First-principles data

| formula | symmetry | case | functional | remark | result |
|---|---|---|---|---|---|
| TiSi2 | Cmcm, #63 | B interstitial, most stable site, B next to 3 Si and 2 Ti | r²SCAN | - | partial charge on boron from Bader analysis -2.16 e; Bader atomic volume of boron 12.9 Å^3 |
| gaseous TeMe(OSiMe3) | - | name: methyl(trimethylsiloxo)tellurium | ωB97M-V without VV10//ωB97X-D3(BJ) | not checked against measurements | electronic contribution to the mean static polarizability 17.6 Å^3 |
| monoclinic HfO2(010) between tungsten(110) electrodes | - | O atom (bonded to 3 Hf at 2.07 to 2.16 Å; 4.0 Å from the defect's centre; 4.4 Å into the monoclinic HfO2(010) from the electrode's outer plane) at C on O's site (1.4 Å outside the electrode's outer plane) in a stack | PBEsol ΔSCF on r²SCAN geometries | atoms' shifts narrowly missed their lab check; one small model of the interface; atoms move off their sites; the oxide's binding energies are probably too high | O 1s XPS peak position in binding energy (EF = 0, calibrated to one measured peak) 530.95 eV |
| AlIr | Pm-3m, #221 | Ar bound to the Ir vacancy | r²SCAN+rVV10 on rescaled r²SCAN geometries | not checked against measurements; the real crystal is probably full of vacancies, unlike this ideal one; the small cell strains the interstitial, raising its energy | log₁₀(N_vac/N_host) for a trapped Ar fraction of 0.5 at T = 100 °C -95.3; log₁₀(N_vac/N_host) for a trapped Ar fraction of 0.5 at T = 400 °C -52.8; log₁₀(N_vac/N_host) for a trapped Ar fraction of 0.5 at T = 800 °C -33.0 |